## Zr2Se3S (Pmn21)
r2SCAN+rVV10 and r2SCAN results
mean energy of the longitudinal polar phonons: 29 meV